First-principles data

Q: What does LAK on r2SCAN geometries give for an O atom (bonded to 1 Ga and 2 Zn; to 1 In, 1 Ga and 2 Zn without the defect; 2.52 Å from the defect) at an O vacancy (charge +2; the missing O was bonded to 1 Ga and 2 Zn; nearest metals Zn at 2.2 Å, Zn at 2.4 Å, Ga at 2.5 Å, Ga at 2.7 Å and Ga at 2.7 Å) in a-InGaZnO4 (cooling rate 270 K/ps) (remark: such values missed their lab check; a learned potential made the glass; includes a lasting rearrangement of the glass; the sign means little, as η is near 1)?
A: The quadrupole coupling C_Q of ¹⁷O is -4.01 MHz.